Calculated properties

Mg4In5 [I4/mmm] by DFT-r2SCAN -> zz component of the Mg electric-field-gradient tensor in its principal axis system -0.13 ×10²¹ V/m², EFG asymmetry parameter η at the Mg site 0.07, absolute value of eQV_zz/h at the magnesium nucleus 0.618 MHz, highest Mg NQR frequency 0.185 MHz
LaRhAs [P6$_{3}$/mmc, #194] by DFT-r2SCAN -> formation enthalpy -1.3 eV per atom
NiRh$_{2}$ [P4/nmm, #129] by DFT-r2SCAN -> Ni atomic magnetic moment μ(Ni) 0.93 μB
La$_{2}$NiPt [P2$_{1}$/m, #11] by DFT-r2SCAN -> imaginary dielectric function ε$_{2}$ (interband only) at 3 eV 11, imaginary dielectric function ε$_{2}$ (interband only) at 5 eV 8.9
LiBH4 [Pnma] by r2SCAN shifted to the HSE06 gap -> refractive index along the a axis at 589 nm 1.56, n (E ∥ b, λ = 589 nm) 1.58, c-axis refractive index at 589 nm 1.56
Mg$_{3}$Ni$_{4}$Ge$_{4}$ [Immm, #71] by DFT-r2SCAN -> volume per atom 15 A^3/atom
PaIr$_{3}$ [Pm$\bar{3}$m, #221] by DFT-r2SCAN -> CIELAB lightness L* 77, a* -2, CIELAB b* 5, CIELAB chroma C* 5
YSeCl [Pmmn, #59] by r2SCAN+rVV10 -> nearest-neighbour bond length d(Y–Cl) 2.66 Å, nearest-neighbour bond length d(Y–Se) 2.83 Å
La$_{2}$NiPdGe$_{4}$ [Amm2, #38] by DFT-r2SCAN -> elastic stiffness constant C$_{44}$ 58.3 GPa, elastic stiffness constant C$_{55}$ 59.5 GPa, elastic stiffness constant C$_{66}$ 44.5 GPa
Sr$_{2}$MgAu$_{4}$Si$_{3}$ [P$\bar{4}$m2, #115] by DFT-r2SCAN -> R(450 nm) 48 %, R(550 nm) 54 %, R(633 nm) 52 %, R(650 nm) 51 %
MoCoGe [Pnma, #62] by DFT-r2SCAN -> Mo 4d partial density of states at the Fermi level per eV per Mo atom 0.79, Co 3d partial density of states at the Fermi level per eV per Co atom 0.52, Ge 4s partial density of states at the Fermi level per eV per Ge atom 0.014, Ge 4p partial density of states at the Fermi level per eV per Ge atom 0.054
MgZrIn$_{6}$ [P4/mmm, #123] by DFT-r2SCAN -> computed band-gap energy 0.0 eV
Li2MgSiS4 [Pmn21] by DFT-r2SCAN -> volume per atom 20 A^3/atom
Nb$_{2}$BN [Cmcm, #63] by DFT-r2SCAN -> dip position in the reflection spectrum 490 nm, dip reflectance 45 %
BaFe$_{2}$F$_{7}$ [P2$_{1}$/c, #14] by r2SCAN+U -> net spin moment 0.1 μ_B/atom
Ti4PN2 [Cmcm] by DFT-r2SCAN -> imaginary dielectric function ε$_{2}$ (interband only) at 0.5 eV 69, imaginary dielectric function ε$_{2}$ (interband only) at 0.75 eV 58, imaginary dielectric function ε$_{2}$ (interband only) at 1 eV 44, imaginary dielectric function ε$_{2}$ (interband only) at 1.25 eV 35, imaginary dielectric function ε$_{2}$ (interband only) at 1.5 eV 31, imaginary dielectric function ε$_{2}$ (interband only) at 2 eV 22
Sr3Ga8Ti3O20 [P-1] by r2SCAN+U -> elastic stiffness constant C$_{24}$ -7.0 GPa, elastic stiffness constant C$_{25}$ -8.0 GPa, elastic stiffness constant C$_{26}$ -20.8 GPa, elastic stiffness constant C$_{34}$ -14.5 GPa, elastic stiffness constant C$_{35}$ -22.1 GPa, elastic stiffness constant C$_{36}$ -4.5 GPa
CsRbCoBr4 [P21/m] by r2SCAN+U+rVV10 shifted to the HSE06 gap -> principal refractive index at 589 nm (44° from a) 1.75, principal refractive index at 589 nm (5° from b) 1.76, principal index of refraction at λ = 589 nm with vibration direction 23° from c 1.76
Ba$_{2}$CoNbO$_{6}$ [I4/mmm, #139] by r2SCAN+U -> bandgap pressure coefficient α$_{P}$ 2.8 meV/GPa, computed volume deformation potential of the band gap a$_{V}$ -0.40 eV, computed change in the smallest direct energy gap per unit volumetric strain -0.56 eV, d(log moment)/d(log volume) 0.05, modulus of hydrostatic compression 143 GPa
Ag$_{3}$Bi$_{3}$GeS$_{8}$ [R$\bar{3}$m, #166] by DFT-r2SCAN -> Ag 4d orbital occupancy per atom 9.8, mean energy of the filled silver 4d states measured from the valence band edge -3.46 eV, Bi 6s orbital occupancy per atom 2.0, mean energy of the filled bismuth 6s states measured from the valence band edge -10.56 eV, Bi 6p orbital occupancy per atom 2.2, Ge 4s orbital occupancy per atom 1.3
CdTiTeO$_{6}$ [P$\bar{3}$1c, #163] by DFT-r2SCAN -> Te 5p orbital occupancy per atom 1.2, mean energy of the filled tellurium 5p states measured from the valence band edge -5.09 eV, O 2p orbital occupancy per atom 5.0, mean energy of the filled oxygen 2p states measured from the valence band edge -2.25 eV
C$_{2}$H$_{7}$N$_{4}$NaO$_{2}$ [Pnma, #62] by r2SCAN+rVV10 -> formation enthalpy -0.5 eV per atom
La$_{6}$Ga$_{2}$Sn [Immm, #71] by DFT-r2SCAN -> bulk modulus B$_{0}$ 37 GPa
CoRh$_{2}$ [P$\bar{3}$m1, #164] by DFT-r2SCAN -> unscreened free-carrier plasma energy ħω_p 6.65 eV, minimum unscreened plasma energy over polarizations 3.92 eV, position of the lowest plasmon resonance 9.40 eV, localized surface plasmon resonance quality factor −ε$_{1}$/ε$_{2}$ at 633 nm 0.96, solar absorptance of an opaque sample 20 %, visible transmittance T$_{vis}$ at a film thickness of 10 nm 13 %